First-principles data

PBEsol on rescaled r2SCAN geometries predicts that a free-standing 3.07 nm thick (111) film of Al3Sc (Pm-3m) (13 atomic layers, with 3.5 O atoms/nm² adsorbed in an ordered layer on the top face, 300 K, current along [1-21]) (remark: not checked against measurements) has a Sharvin conductance per unit width with E_F shifted by -0.2 eV of 15.5 G₀/nm, a Sharvin conductance per unit width with E_F shifted by -0.1 eV of 14.7 G₀/nm, a Sharvin conductance per unit width with E_F shifted by +0.1 eV of 14.1 G₀/nm and a Sharvin conductance per unit width with E_F shifted by +0.2 eV of 14.3 G₀/nm. PBEsol on rescaled r2SCAN geometries predicts that a free-standing 2.39 nm thick (110) film of ScAl (Pm-3m) (10 atomic layers, 300 K, current along [001]) (remark: not checked against measurements) has a Sharvin conductance per unit width with E_F shifted by -0.2 eV of 11.7 G₀/nm, a Sharvin conductance per unit width with E_F shifted by -0.1 eV of 11.0 G₀/nm, a Sharvin conductance per unit width with E_F shifted by +0.1 eV of 12.2 G₀/nm and a Sharvin conductance per unit width with E_F shifted by +0.2 eV of 12.5 G₀/nm.